Computed values

When a Zn atom (bonded to 4 O at 1.97 to 2.06 Å) in a-In-Zn-O (cation ratio In:Zn = 1:5) (melt-quench model no. 5, without defects) is calculated with HSE06 on r2SCAN geometries (remark: such values missed their lab check; a learned potential made the glass), the quadrupole coupling C_Q of ⁶⁷Zn is -7.8 MHz.
When a Zn atom (bonded to 4 O; 3.14 Å from the defect) at an O vacancy holding two H (charge +2; as one H on metal and a hydroxyl; the missing O was bonded to 1 In and 2 Zn; nearest metals Zn at 1.9 Å, Zn at 2.0 Å, In at 2.2 Å, Zn at 2.7 Å and Zn at 3.1 Å) in amorphous In-Ga-Zn-O (In:Ga:Zn = 5:1:6) is calculated with r2SCAN (remark: such values missed their lab check; a learned potential made the glass), the quadrupole coupling C_Q of ⁶⁷Zn is 29.4 MHz and the field-gradient asymmetry η is 0.40.
We ran HSE06 on r2SCAN geometries on a Zn atom (bonded to 4 O; 2.69 Å from the defect) at interstitial H (charge -1; as H on metal; nearest metals Ga at 1.6 Å, Zn at 1.7 Å, Zn at 2.7 Å, Ga at 2.7 Å and Ga at 3.2 Å) in a-Ga-Zn-O (cation ratio Ga:Zn = 1:1) (remark: such values missed their lab check; a learned potential made the glass; usually not the lowest form at this charge; includes a lasting rearrangement of the glass) and found that its quadrupole coupling C_Q of ⁶⁷Zn is -31.2 MHz.
When a Zn atom (bonded to 4 O at 1.92 to 2.05 Å) in melt-quenched amorphous InGaZnO4 (quench rate 3 K/ps) (melt-quench model no. 6, without defects) is calculated with HSE06 on r2SCAN geometries (remark: such values missed their lab check; a learned potential made the glass), the quadrupole coupling C_Q of ⁶⁷Zn is 36.0 MHz.